Q: What does r2SCAN give for ilmenite-type CaPbO3 in R-3?
A: The cell volume per atom is 14.5 Å3/atom.

Q: What does r2SCAN give for ThMn2AlGe in P4/nmm?
A: The crystal density is 7.59 g/cc, the formation energy ΔEcp relative to the most competing phases is 50 meV per atom, the energy of cohesion is 4.42 eV/atom and the DOS at the Fermi level is 0.53 per eV per atom.

Q: What does r2SCAN give for LiYSF2 in P4mm?
A: The crystal density is 3.56 g/cc, the formation energy ΔEcp relative to the most competing phases is 26 meV per atom and the energy of cohesion is 5.34 eV/atom.

Task: estimate the r2SCAN result for Sn2GeO6 in P4_2/mnm.
Answer: E_f -1.82 eV/atom

Task: estimate the PBE result for SrFe2Si2 in I4/mmm.
Answer: cell volume per atom 17.2 Å3/atom

Q: What does r2SCAN+rVV10 give for Cs2RbAlBr6 in Fm-3m?
A: The cell volume per atom is 36.3 Å3/atom.

Q: What does r2SCAN+rVV10 give for LuAgS2 in R-3m?
A: The E_f is -1.50 eV/atom.

Task: estimate the PBE result for Co5O8 in F-43m.
Answer: E_f -0.98 eV/atom